With r2SCAN meta-GGA, we obtain for the tungsten beryllium boride WBeB (space group #187) a phonon-limited resistivity at 300 K of 8.2 μΩ cm.

Calculations on the cesium rubidium platinum carbide CsRbPtC2 (space group #156) (temperature: 300, carriers: holes, doping: 19) with AMSET in r²SCAN with spin-orbit coupling yield a Seebeck coefficient with 10¹⁹ holes per cm³ at 300 K by AMSET of 502 μV/K.

Calculations on the cesium nickel phosphide Cs2NiP (space group #187) with r²SCAN+rVV10 yield a volume of 33.0 Å³ per atom.

Calculations on the sodium zinc tin arsenide NaZn4SnAs2 (space group #166) with DFT (PBEsol) yield a resistivity at 300 K of a square wire 8 nm wide of 43.8 μΩ cm.